First-principles data

free-standing α-Al$_{2}$O$_{3}$(0001) thin film (corundum, R$\bar{3}$c, 8 cation layers), clean surfaces, biaxial strain ε = +2%, indices of the 4.8 × 4.8 × 13.0 Å bulk cell / PBEsol on r²SCAN+rVV10 geometries (remark: not checked against measurements) / surface formation energy (mean of both faces, relative to the equally strained crystal): 1.6 J/m² / energy relative to the bulk α (corundum, R-3c) phase without strain: 269.9 meV per cation / energy of the equally strained crystal that it was cut from relative to the bulk α (corundum, R-3c) phase without strain: 13.2 meV per cation / absolute vacuum-level difference between the two surfaces: 0.01 eV
a free-standing (112) film of 8 cation layers cut from tetragonal (P42/nmc) HfO2, indexed on a 3.6 × 3.6 × 5.2 Å cell, at -1.5% biaxial strain, bare / LDA on r²SCAN+rVV10 geometries (remark: not checked against measurements; it may have no barrier to the lower form; only metastable) / surface formation energy (mean of both faces, relative to the equally strained crystal): 1.9 J/m² / energy with respect to strain-free monoclinic bulk (P21/c): 641.4 meV per cation / absolute vacuum-level difference between the two surfaces: 0.00 eV
unsupported 6-cation-layer ZrO$_{2}$ (100) slab cleaved from the monoclinic P21/c phase, under +1.5% biaxial strain, clean surfaces / r²SCAN+rVV10 (remark: not checked against measurements) / surface formation energy (mean of both faces, relative to the equally strained crystal): 1.9 J/m² / energy with respect to strain-free monoclinic bulk (P21/c): 579.5 meV per cation / energy of the corresponding bulk at the same strain with respect to unstrained monoclinic (P21/c) bulk: 18.1 meV per cation / absolute vacuum-level difference between the two surfaces: 0.00 eV
a free-standing (10-10) film of 5 cation layers cut from wurtzite (P63mc) AlN, bare / one-shot HSE06 on r²SCAN+rVV10 orbitals and geometries (remark: not checked against measurements) / surface formation energy (mean of both faces): 2.4 J/m² / energy above the bulk wurtzite phase (P63mc): 452.9 meV per cation
freestanding (100)-oriented tetragonal Hf$_{0.5}$Zr$_{0.5}$O$_{2}$ (P42/nmc) thin film with a thickness of 8 cation layers, Miller indices referred to a 3.6 × 3.6 × 5.2 Å cell, alternating Hf and Zr planes, 3 H$_{2}$O adsorbed per 37 Å² cell on each surface / LDA on r²SCAN+rVV10 geometries (remark: the same calculation in r2SCAN+rVV10 missed its lab check; it may have no barrier to the lower form; only metastable) / surface formation energy (mean of both faces, relative to the crystal and free H2O at 0 K): -0.5 J/m²
a free-standing (112) film of 6 cation layers cut from anatase (I41/amd) TiO2, with 4 H2O taken up on each face per 29 Å² cell / r²SCAN+rVV10 (remark: this method missed its lab check) / surface formation energy (mean of both faces, relative to the crystal and free H2O at 0 K): -1.0 J/m² / reaction energy per H$_{2}$O taken up by the bare film (negative if exothermic): -0.994 eV
free-standing GeO$_{2}$(100) (α-PbO$_{2}$-type parent phase, Pbcn, No. 60, thickness of 5 cation layers), clean slab, indexed to a 4.3 × 5.3 × 4.8 Å bulk cell / r²SCAN+rVV10 (remark: not checked against measurements) / surface formation energy (mean of both faces): 2.1 J/m² / energy with the rutile-structured bulk (P42/mnm) taken as zero: 766.5 meV per cation / bulk transformation energy from rutile (P42/mnm) to the polymorph from which the slab was cut: 99.7 meV per cation / absolute vacuum-level difference between the two surfaces: 0.01 eV
a free-standing (-201) film of 6 cation layers cut from β (C2/m) Ga2O3, indexed on a 12.2 × 3.0 × 5.8 Å cell, at -2% biaxial strain, bare / r²SCAN on r²SCAN+rVV10 geometries (remark: not checked against measurements) / surface formation energy (mean of both faces, relative to the equally strained crystal): 1.2 J/m² / energy relative to the bulk β (C2/m) phase without strain: 303.8 meV per cation / energy of the equally strained crystal that it was cut from relative to the bulk β (C2/m) phase without strain: 28.0 meV per cation / absolute vacuum-level difference between the two surfaces: 0.00 eV